Calculated properties

gas-phase dissociative ionization e⁻ + Y(OMe) → Y⁺ + OCH3 + 2 e⁻ by PBE0-D3(BJ)//ωB97X-D3(BJ) (remark: not checked against measurements; a ground state's spin is unsure) => reaction threshold energy from thermochemistry at 0 K 11.18 eV
Ti [#194], vacancy-trapped hydrogen, vacancies in thermal equilibrium, H$_{2}$ partial pressure of 1 bar, neglecting compound formation by r²SCAN+rVV10 on rescaled r²SCAN geometries (remark: not checked against measurements) => log₁₀ c$_{eq}$ (dissolved H atoms per host atom, T = 100 °C) -24.0, log₁₀ c$_{eq}$ (dissolved H atoms per host atom, T = 400 °C) -14.5, log₁₀ c$_{eq}$ (dissolved H atoms per host atom, T = 800 °C) -10.1
AlN(0001) with 0.75 ML OH and 0.25 ML H$_{2}$O together capping every top Al atom, surface O atom (bonded to 2 H and Al; donating an H bond to Cl, donating an H bond to O; 0.1 Å below the adsorbate-free surface's top heavy atom) beside reacted HfCl4 (split into Cl3Hf (on O) and Cl (with no bond to the surface)), coverage 1.00 × 10¹⁴ cm⁻² by r²SCAN ΔSCF on r²SCAN+rVV10 geometries (remark: its lab check passed, but had no case like this; the slab has an unscreened polarization field; the surface is metastable, as it has a lower form; the slab's own field lowers the top's lines by roughly 0.55 eV against the substrate's; other products may be lower) => O 1s BE (vs. E$_{vac}$ of the adsorbate-free surface, one-point calibration to experiment) 537.14 eV
MoOI$_{2}$ on Si-precovered Mo(110) (14.3 Si/nm²), 1.12 nm² surface supercell by optB88-vdW//rev-vdW-DF2 (remark: the same calculation in rev-vdW-DF2 missed its lab check on clean surfaces; the surface itself rearranges) => E$_{ad}$ (negative = bound) -3.46 eV
a-SiO$_{2}$ with a surface OH coverage of 4.1 per nm², reaction O-[C3H9Si]* + AlCl3 → O-AlCl2* + [C3H9Si]Cl at a full inhibitor layer of (dimethylamino)trimethylsilane (bound by SiMe3(NMe2) + H* → SiC3H9* + C2H7N; 2.8 per nm²), 1.45 nm² surface unit cell by HSE06-D3(BJ)//r²SCAN+rVV10 (remark: not checked against measurements; one patch of a glass that a learned potential made; the slab has a lower form) => transition-state level, with the zero of energy at the separated reactants 0.28 eV, reaction barrier from the adsorbed state 1.24 eV, final-state energy with products adsorbed, relative to reactants at infinite separation -0.48 eV, net reaction energy with reactants and products at infinite separation -0.03 eV
pair of neutral N and Au atoms in vacuum, zero of energy at infinitely separated atoms, lowest electronic state obtained by scalar-relativistic Hartree-Fock (remark: not checked against measurements) => interaction energy ΔE$_{int}$ at 1.1 Å 34.19 eV, interaction energy ΔE$_{int}$ at 1.2 Å 20.92 eV, interaction energy ΔE$_{int}$ at 1.3 Å 12.72 eV, interaction energy ΔE$_{int}$ at 1.4 Å 7.665 eV, interaction energy ΔE$_{int}$ at 1.5 Å 4.560 eV, interaction energy ΔE$_{int}$ at 1.6 Å 2.660 eV
O vacancy near the interface of SiO$_{2}$ on Si$_{0.5}$Ge$_{0.5}$(001) at the in-plane lattice constant of Si, within a-SiO$_{2}$, 4.5 Å beyond interface 2, first shell of 2 Si by HSE (remark: one site in one model; one charge is only metastable; this method missed its lab check; includes rebonding) => configuration-coordinate difference ΔQ between the +1 and 0 charge states 14.6 amu^½ Å
a-Al$_{2}$O$_{3}$ with a surface OH coverage of 7.2 per nm², tricarbonyl(trimethylenemethane)ruthenium adsorbed on a full inhibitor layer of aniline (bound by aniline + OH* → C6H6N* + H2O; 4.5 per nm²), 1.11 nm² surface unit cell by ωB97M-V//r²SCAN+rVV10 (remark: not checked against measurements; one patch of a glass that a learned potential made; the slab has a lower form) => molecular adsorption energy (negative if bound) -0.53 eV